DFT results

Formula & Space group & System & Functional & Remark & Result \\
\hline
ordered Si₀.₅Sn₀.₁₂₅Ge₀.₃₇₅ & P4̄3m, No. 215 & - & PET-OMAD-S (machine-learned potential) & - & highest phonon frequency at q = 0 for the cell used in the calculation 392.0 cm^-1; E_mix (ref. SiGe and SiSn, both F4̄3m) 23.62 meV atom⁻¹ \\
beta-Y₂Si₂O₇ & C2/m, No. 12 & - & DFT (PBEsol) & - & highest phonon frequency at q = 0 for the cell used in the calculation 1067 cm^-1 \\
diamond cubic Si & - & - & DFT (PBE) & - & highest phonon frequency at q = 0 for the cell used in the calculation 502.5 cm^-1 \\
In4SbAs3 & P-43m & - & DFT (PBE) & doubtful & highest phonon frequency at q = 0 for the cell used in the calculation 190.3 cm^-1 \\
AlGaO₃ & R3c, No. 161 & - & SevenNet-0 (machine-learned potential) & - & highest phonon frequency at q = 0 for the cell used in the calculation 684.6 cm^-1; E_mix (ref. Al₂O₃ and Ga₂O₃, both R3̄c) 0.975 meV atom⁻¹ \\
YLu₃O₆ & R3, No. 146 & - & DFT (PBEsol) & - & highest phonon frequency at q = 0 for the cell used in the calculation 620.0 cm^-1 \\
ordered K₀.₅Li₀.₅Ta₀.₅Nb₀.₅O₃ & F4̄3m, No. 216 & - & SevenNet-l3i5 (machine-learned potential) & - & highest phonon frequency at q = 0 for the cell used in the calculation 902.5 cm^-1 \\
ordered CdTe₀.₅Se₀.₅ & P4̄m2, No. 115 & - & DFT (PBE) & - & highest phonon frequency at q = 0 for the cell used in the calculation 159.8 cm^-1; E_mix (ref. CdTe and CdSe, both F4̄3m) 13.38 meV atom⁻¹ \\
ordered Hf₀.₅Zr₀.₅GeSiN₄ & Pm, No. 6 & - & PET-OMat-S+D3(BJ) (machine-learned potential) & - & highest phonon frequency at q = 0 for the cell used in the calculation 950.5 cm^-1 \\
ordered CdTe₀.₇₅Se₀.₂₅ & P4̄3m, No. 215 & - & DFT (r2SCAN) & - & highest phonon frequency at q = 0 for the cell used in the calculation 161.3 cm^-1; E_mix (ref. CdTe and CdSe, both F4̄3m) 10.87 meV atom⁻¹ \\
Li₃Sb & Immm, No. 71 & - & SevenNet-l3i5+D3(BJ) (machine-learned potential) & - & highest phonon frequency at q = 0 for the cell used in the calculation 376.8 cm^-1 \\
ordered Al₀.₇₅Ga₀.₂₅P₀.₅As₀.₅ & R3m, No. 160 & - & DFT (PBE) & - & highest phonon frequency at q = 0 for the cell used in the calculation 437.8 cm^-1 \\
ordered BaTe₀.₅Se₀.₅ & P4/mmm, No. 123 & - & MACE-MPA-0+D3(BJ) (machine-learned potential) & - & highest phonon frequency at q = 0 for the cell used in the calculation 120.3 cm^-1; E_mix (ref. BaTe and BaSe, both Fm3̄m) 36.93 meV atom⁻¹ \\
TaVNb2O10 & Pm & - & MACE-MPA-0+D3(BJ) (machine-learned potential) & doubtful: it relaxed to a cell whose proportions differ from the given one's by over 8% & highest phonon frequency at q = 0 for the cell used in the calculation 928.6 cm^-1 \\
K₂PdBr₃Cl & Amm2, No. 38 & - & DFT (PBEsol) & - & highest phonon frequency at q = 0 for the cell used in the calculation 308.3 cm^-1; E_mix (ref. K₂PdBr₄ and K₂PdCl₄, both P4/mmm) 0.984 meV atom⁻¹ \\
GeC₂O₆ & C222, No. 21 & - & MACE-MPA-0 (machine-learned potential) & - & highest phonon frequency at q = 0 for the cell used in the calculation 1123 cm^-1 \\
Sc₃GaBAl₃N₈ & Pm, No. 6 & - & PET-OMat-S (machine-learned potential) & - & highest phonon frequency at q = 0 for the cell used in the calculation 1087 cm^-1 \\
Ta3TiZn2Si2 & Fmm2 & - & MACE-MPA-0 (machine-learned potential) & - & highest phonon frequency at q = 0 for the cell used in the calculation 276.8 cm^-1 \\
In2ScSbSe3Te3 & Imm2 & - & PET-OMat-S (machine-learned potential) & - & highest phonon frequency at q = 0 for the cell used in the calculation 233.9 cm^-1 \\
Ca₂HgSn & I4/mmm, No. 139 & - & BLYP & - & highest phonon frequency at q = 0 for the cell used in the calculation 181.7 cm^-1 \\
alpha-quartz GeO2 & P3221 & - & DFT (PBEsol) & - & highest phonon frequency at q = 0 for the cell used in the calculation 902.7 cm^-1 \\
ordered Al₀.₇₅In₀.₂₅As & P4̄3m, No. 215 & - & PET-OMat-S+D3(BJ) (machine-learned potential) & - & highest phonon frequency at q = 0 for the cell used in the calculation 363.6 cm^-1 \\
Cd4Se3S & P-43m & - & DFT (PBE) & - & highest phonon frequency at q = 0 for the cell used in the calculation 238.8 cm^-1; E_mix (ref. CdSe and CdS, both F4̄3m) 4.318 meV atom⁻¹ \\
TaPt₃S₈ & - & 2D slab & DFT (PBE) & - & highest phonon frequency at q = 0 for the cell used in the calculation 340.3 cm^-1 \\